Formula  System  Method  Remark  log10 of the uptake rate ratio of Mo(110) to SiO$_2$ at 150 °C  log10 of the uptake rate ratio of Mo(110) to SiO$_2$ at 250 °C  log10 of the uptake rate ratio of Mo(110) to SiO$_2$ at 350 °C
clean Mo(110) surface versus an a-SiO$_2$ surface with 4.1 OH groups per nm²  initial uptake of Mo(CO)6 after the inhibitor benzotriazole (100 Pa; a layer with a one-molecule gap in each cell wherever it stays), precursor at 10 Pa  transition-state theory on r2SCAN+rVV10 (no better than guessing on published processes)  this method missed its lab check on sticking probabilities; first steps on ideal surfaces, not a film's selectivity; one patch of a glass that a learned potential made; the slab has a lower form; this approach missed its lab check on selectivity; uptake on Mo(110) may be too high; uptake on SiO2 may be too low  9.9  11.4  10.1